Compound & Space group & System & Functional & Remark & Result \\
\hline
LiYAgP2 & Pmmm & - & PBEsol+SOC & - & density of states within about 0.2 eV of the Fermi level 0.378 states/eV per atom \\
AlCu & R-3m, #166 & - & WC & - & density of states within about 0.2 eV of the Fermi level 0.323 states/eV per atom; mean Fermi velocity 9.677 10⁵ m/s \\
ordered TiSi0.75Ge0.25 & Cmmm, #65 & - & DFT-r2SCAN & - & density of states within about 0.2 eV of the Fermi level 0.491 states/eV per atom \\
SnPb3Si & R3m & - & DFT-PBE & - & density of states within about 0.2 eV of the Fermi level 0.215 states/eV per atom \\
PdCuCoSn & P3m1, #156 & - & DFT (LDA) & doubtful & density of states within about 0.2 eV of the Fermi level 0.613 states/eV per atom \\
FePd6In & P4/mmm, #123 & - & PW91 & - & density of states within about 0.2 eV of the Fermi level 0.718 states/eV per atom; spin polarisation near the Fermi level -15.21 %; largest spin moment on one atom 3.342 μB \\
BaSrRu2O6 & Imm2, #44 & [001], [100] shear strain component = +2.25% & DFT-PBE & - & density of states within about 0.2 eV of the Fermi level 0.394 states/eV per atom; spin polarisation near the Fermi level -39.43 %; largest spin moment on one atom 1.329 μB; energy relative to the unstrained cell 1.075 meV/atom; shear stress 1.296 GPa \\
B2 MgLa & Pm-3m & - & DFT-PBE & - & density of states within about 0.2 eV of the Fermi level 0.988 states/eV per atom; mean Fermi velocity 3.715 10⁵ m/s; Drude plasma energy (mean over directions) 3.806 eV; resistivity times mean free path, ρλ (mean over directions) 14.49 10⁻¹⁶ Ω m² \\
Mo2Ni & Fm-3m & at 3 GPa & revPBE & - & density of states within about 0.2 eV of the Fermi level 1.222 states/eV per atom; mean Fermi velocity 3.639 10⁵ m/s \\
CaCuOS & Pmmm, #47 & - & DFT-r2SCAN & doubtful & density of states within about 0.2 eV of the Fermi level 0.214 states/eV per atom \\
CoNiB & Fmmm, #69 & - & revTPSS & - & density of states within about 0.2 eV of the Fermi level 0.799 states/eV per atom; spin polarisation near the Fermi level -25.47 %; largest spin moment on one atom 0.743 μB \\
WMo2 & P-3m1, #164 & under biaxial strain of +1% in the (0001) plane, other dimensions fixed & SCAN & - & density of states within about 0.2 eV of the Fermi level 0.504 states/eV per atom; mean Fermi velocity 8.016 10⁵ m/s; energy relative to the unstrained cell 6.182 meV/atom; mean in-plane stress, positive in tension 6.503 GPa \\